Calculations on Al2In2BP5 (Cm) with GFN1-xTB (tight binding) (remark: doubtful: the cell and its end members may not have kept one structure) yield an In₄BP₅–Al₄BP₅ mixing energy (Cm endmembers as reference) of -164.8 meV per atom.
Calculations on a neutral B vacancy defect (Vac(B)) in α-molybdenum diboride (B-rich case, periodic cell with 24 atoms) with DFT (LDA) (remark: doubtful: it includes the strain energy of another functional's geometry) yield a ΔEf of 0.11 eV.
With DFT-PBEsol, we obtain for the (100) tetragonal InGa₂AsSb₂ surface (I4̄m2) (5.5 Å thick layer) a calculated E_gap of 0.00 eV.
With SevenNet-0+D3(BJ) (machine-learned potential), we obtain for monoclinic Bi₃SbSe₂Te₄ (Cm) a bulk modulus B0 of 44 GPa.